Crystal; System; Method; Remark; ¹¹⁵In hyperfine A-tensor eigenvalue with the smallest absolute value [MHz]; Principal ¹¹⁵In hyperfine coupling constant of intermediate magnitude [MHz]; Principal ¹¹⁵In hyperfine coupling constant of largest magnitude [MHz]
bixbyite indium sesquioxide; Zn–vacancy defect pair (Zn_In–Vac_In), charge -1, spin 1/2, on the In site with 6 O at a mean 2.18 Å and the In site with 6 O at a mean 2.19 Å, about C1 symmetry, nucleus: In with 6 O at 2.11 to 2.47 Å, 2.47 Å from the atom with the most spin; HSE06; the isotropic part lacks core polarization; -33.6; -34.4; -35.0